Simulation summary

the product complex of the gas-phase ligand exchange PtF6 + SiH2Cl2 → PtClF5 + SiH2ClF, triplet by ωB97X-D3(BJ) => integrated spin density on the atoms of reactant 1 1.04
WHCl₄ + SiH₄ → WH₂Cl₃ + SiH₃Cl ligand-exchange transition state in the gas phase, doublet path by ωB97X-V => integrated spin density on the atoms of reactant 1 0.99
transition state of the gas-phase silylation Co(Me-amd)2 + Si2H6 → Co(Me-amd)(SiH3) + SiH3N(C(CH3)(NCH3))(CH3), quartet path; Me-amd: N,N'-dimethylacetamidinate by ωB97X-D3(BJ) => integrated spin density on the atoms of reactant 1 2.78